[ωB97X-D3(BJ)] gaseous AsO2F⁺, doublet, cation of: fluorodioxoarsenic: highest Hirshfeld spin population on one O atom = 0.93, Hirshfeld spin population on the F atom = 0.01
[ωB97X-D3(BJ)] gaseous TaO2H⁺, doublet, rearranged, cation of: hydridodioxotantalum: highest Hirshfeld spin population on one O atom = 0.00, Hirshfeld spin population on the H atom = 0.00
[ωB97X-D3(BJ)] gaseous AsO2H⁺, doublet, cation of: hydridodioxoarsenic: highest Hirshfeld spin population on one O atom = 0.93, Hirshfeld spin population on the H atom = 0.01
[ωB97X-D3(BJ)] gaseous SeO2Cl2⁺, doublet, cation of: dichlorodioxoselenium: highest Hirshfeld spin population on one O atom = 0.88, Hirshfeld spin population on each Cl atom = 0.00
[ωB97X-D3(BJ)] gaseous MnO3Cl⁺, doublet, rearranged, cation of: chlorotrioxomanganese: highest Hirshfeld spin population on one O atom = 0.62, Hirshfeld spin population on the Cl atom = 0.09
[ωB97X-D3(BJ)] gaseous HCOOMe⁺, doublet, cation of: methyl formate: highest Hirshfeld spin population on one O atom = 0.85, Hirshfeld spin population on the CH group = 0.10
[ωB97X-D3(BJ)] gaseous TeO2F2⁺, doublet, cation of: difluorodioxotellurium: highest Hirshfeld spin population on one O atom = 0.94, Hirshfeld spin population on each F atom = 0.00